[PBEsol] NiSi, (001) film, about 11 Å thick, with Pd for the outermost Ni: average distance from each atom to its closest neighbor = 2.275 Å, z_max − z_min of the atomic positions = 10.04 Å, d_NN between a substituted site and the rest of the film = 2.402 Å
[PBEsol] thortveitite-type cadmium pyrovanadate, (110)-oriented surface, film thickness 10.9 Å: average distance from each atom to its closest neighbor = 1.803 Å, height difference between the highest and lowest nuclei in the film = 9.948 Å, shortest interatomic distance = 1.694 Å
[SevenNet-l3i5 (machine-learned potential)] Ga3Al3As5P [Cm]: Voigt–Reuss–Hill shear modulus = 31.62 GPa, modulus of elasticity (Hill average) = 81.62 GPa, max. Γ phonon freq. (computed cell) = 400.0 cm^-1, mixing enthalpy with respect to P1 GaAlAs2 and P1 GaAlP2 = 3.422 meV/atom, Poisson's ratio ν_H in the Hill approximation = 0.291, empirically estimated Vickers hardness = 4.774 GPa
[HSE06@PBE] Pb2SSe [R-3m], (11-20)-oriented surface, film thickness 8.6 Å: VBM depth below vacuum = 5.12 eV
[SCAN] aluminum diboride (AlB2), slab cut parallel to the (11-20) plane, approximately 8 Å thick, with Mg on the outermost Al sites: electronic DOS in a window of about ±0.2 eV centered on the Fermi energy = 0.194 states/eV per atom
[PBEsol] γ-copper(I) iodide, (110)-oriented surface, film thickness 6.3 Å: VBM depth below vacuum = 4.87 eV; vs measured: CuI (F-43m): ionisation energy = 6 eV (photoemission threshold)
[HSE06] In3PAsSb [Imm2]: calculated direct band gap = 0.719 eV
[SCAN] PbSiC2 [P3m1], aluminum atom occupying a silicon lattice site (Al_Si) (site 2 of 3), 1 out of 9 (remark: doubtful): total spin moment per cell = 0.250 μ_B, highest spin moment of any atom = 0.036 μ_B
[r2SCAN] W7Mo [C2/m], neutral Mo vacancy, 32-atom cell: electronic DOS in a window of about ±0.4 eV centered on the Fermi energy = 0.457 states/eV per atom
[PBE] CoNiPtSi6 [Imm2]: electronic DOS in a window of about ±0.4 eV centered on the Fermi energy = 0.173 states/eV per atom
[LDA] CaFe2PAs [I4mm]: electronic DOS in a window of about ±0.2 eV centered on the Fermi energy = 0.439 states/eV per atom
[r2SCAN] TaNb2Al9 [Immm]: electronic DOS in a window of about ±0.4 eV centered on the Fermi energy = 0.158 states/eV per atom